DFT results

According to DFT (LDA), a neutral Sb vacancy in Ba2Zn2AsSbF2 (P4mm) (32-atom cell, from the pure elements) (remark: doubtful: it includes the strain energy of another functional's geometry) has an E_f of 2.3 eV.

According to DFT (PBEsol), the (101) surface of Cs2SeF4Cl2 (I4/m) (11.6 Å film) has an ionization potential (IP) of 6.1 eV.

According to hybrid DFT (HSE06), Rh substituting for Pt in PtS (P42/mmc) (1 in 16) has a calculated largest spacing between adjacent energy levels near the Fermi level of 1.360 eV, a calculated ε(lowest unoccupied) − ε(highest occupied) of 1.360 eV, a total spin moment per cell of 1 Bohr magnetons and a maximum atom-resolved spin moment of 0.718 Bohr magnetons. In experiments on undoped PtS (P42/mmc), the optical gap is 0.8 eV (300 K, direct).

At the hybrid DFT (HSE06) level, Hf substituting for Ti in TiW7 (Im-3m) (1 in 4) shows an average DOS within approximately ±0.4 eV of the Fermi level of 0.357 states/eV per atom.

According to hybrid DFT (HSE06), Ta₄Ir₄Al₇Pb (I4/mmm) (middle dopant–dopant configuration) (remark: doubtful: it includes the strain energy of another functional's geometry) has a pair association energy (negative favors association) of -0.117 eV.

According to HISS, a Pb₄O₂SBr₂(010) slab (C2/m) (6.1 Å thick film) has a calculated lowest direct bandgap of 2.467 eV.

According to HSE12, Ti₃AlN (R3̄m) has a calculated bandgap of 0.0 eV.

At the DFT (r2SCAN) level, a neutral scandium-on-calcium antisite (Sc_Ca) in CaScAu₄Al₂ (R3̄m) (supercell size: 32 atoms) shows an average outward displacement of the defect's nearest neighbors of -0.080 Å and a largest displacement of a host atom of 0.143 Å.

According to WC, Na₂Nb₂Se₃S (P3m1) has a calculated bandgap of 0.5 eV.

At the SevenNet-l3i5 (machine-learned potential) level, Rb₂Cu₂ZrS₄ (C2/m) shows a lowest q = 0 optical phonon frequency ν_opt (minus sign if imaginary) of 33.90 cm⁻¹.

According to DFT (r2SCAN), nickel-site gold (Au_Ni) (site 1 of 4) in Ti₄Ni₄Ge₃Si (Pm) (1 out of 8) has an average DOS within approximately ±0.4 eV of the Fermi level of 0.543 states/eV per atom.

According to DFT (LDA), a neutral sodium vacancy (V_Na) in NaAgO (Cmme) (24-atom supercell, elemental reference states) has an E_f of 2.9 eV.

At the N12 level, CaIn₂SnBi₂ (Pmc2₁) (remark: doubtful: it includes the strain energy of another functional's geometry) shows a heat of formation of -0.2 eV atom⁻¹.

At the PET-OMAD-S+D3(BJ) (machine-learned potential) level, phosphorus-site arsenic (As_P) (site 3 of 3) in In₇NP₆ (Cm) (1 out of 12) shows a substitution energy of 0.1 eV.

According to MACE-MPA-0 (machine-learned potential), a V₂Mo₅(100) slab (C2/m) (9.6 Å thick film) has a surface energy γ of 3.3 J/m^2.

At the DFT (r2SCAN) level, a MnFeGa(110) slab (I4mm) (9.2 Å thick film) (remark: doubtful) shows a surface energy γ of 1.5 J/m^2.

At the hybrid DFT (HSE06) level, silicon-site germanium (Ge_Si) (site 3 of 7) in MoSi₇C₈ (P3m1) (14.3% Ge doping) shows an average DOS within approximately ±0.4 eV of the Fermi level of 0.076 states/eV per atom.

According to hybrid DFT (HSE06), MnPd₂O₆ (P3̄1m) has a calculated largest spacing between adjacent energy levels near the Fermi level of 2.597 eV, a calculated ε(lowest unoccupied) − ε(highest occupied) of 2.597 eV and a maximum atom-resolved spin moment of 2.828 Bohr magnetons.

According to PBEsol+DMFT, Co8Mn3AlGa4 (Pm-3m) has a largest paramagnetic-state d-shell local moment at long times of 3.339 Bohr magnetons and a max. instantaneous d moment of 3.539 Bohr magnetons.

At the rVV10 level, Ta4Se3S5 (Cm) shows a heat of formation of -1.0 eV atom⁻¹.

At the DFT (r2SCAN) level, a neutral Sc vacancy (site 5 of 5) in MgSc14Hf (P4/mmm) (32-atom cell, from the pure elements) shows an E_f of 2.0 eV.

At the DFT (r2SCAN) level, Ru₂GeSn (P4/mmm) shows a unit-cell edge length a of 3.092 Å, a lattice constant c of 6.306 Å, a theoretical density of 10.84 g/cm³, an average nearest-neighbor distance of 2.663 Å and a minimum atomic pair distance r_min of 2.629 Å.

At the hybrid DFT (HSE06) level, FeRuAl₆ (Pmn2₁) shows a median ħω of optical transitions of 3.595 eV and an enthalpy of mixing ΔH_mix from the P42/mnm end members FeAl₃ and RuAl₃ of 4.259 meV/atom.

At the hybrid DFT (HSE06) level, a (112̄0) surface slab of LaIrZn (t ≈ 11 Å, outermost Ir atoms replaced with Co) (remark: doubtful: this k-mesh is coarse for a metal) shows a workfunction of 3.1 eV.